- Ni$_{3}$CuSi$_{4}$ (Pm, monoclinic): DFT (r2SCAN) magnetic moment per atom 0.00 μ_B/atom
- HfTaWB2 (P42/mnm): DFT (r2SCAN) magnetic moment per atom 0.00 μ_B/atom
- CaO$_{2}$ (Cmce, orthorhombic): DFT (r2SCAN) magnetic moment per atom 0.00 μ_B/atom
- V$_{13}$O$_{16}$ (I$\bar{4}$3m, cubic): DFT (r2SCAN) magnetic moment per atom 0.00 μ_B/atom
- Na$_{2}$S$_{3}$ (C2/c, monoclinic): r2SCAN+rVV10 magnetic moment per atom 0.00 μ_B/atom
- CuI-V: optB86b-vdW magnetic moment per atom 0.00 μ_B/atom
- CsPrS2 (R-3m): r2SCAN+rVV10 (remark: 4f moments left out) magnetic moment per atom 0.00 μ_B/atom
- MgTiON (P4/mmm): DFT (r2SCAN) magnetic moment per atom 0.00 μ_B/atom
- CdAu$_{2}$SnSe$_{4}$ (C2/c, monoclinic): DFT (r2SCAN) magnetic moment per atom 0.00 μ_B/atom
- Bi$_{2}$MgTe$_{4}$ (Fd$\bar{3}$m, cubic): r2SCAN+rVV10 magnetic moment per atom 0.00 μ_B/atom
- TbSb (Fm$\bar{3}$m, cubic): r2SCAN+rVV10 (remark: 4f moments left out) magnetic moment per atom 0.00 μ_B/atom
- HfSn$_{3}$O$_{8}$ (P2/m, monoclinic): DFT (r2SCAN) magnetic moment per atom 0.00 μ_B/atom
- Pd2TiO6 (Pnnm): r2SCAN+U magnetic moment per atom 0.00 μ_B/atom
- wayneburnhamite (Ca$_{2}$Pb$_{3}$Si$_{3}$O$_{11}$): DFT (r2SCAN) magnetic moment per atom 0.00 μ_B/atom
- Sb$_{3}$Te$_{4}$ (R$\bar{3}$m, rhombohedral): vdW-DF-cx magnetic moment per atom 0.00 μ_B/atom
- RePt2 (P-3m1): optB86b-vdW magnetic moment per atom 0.00 μ_B/atom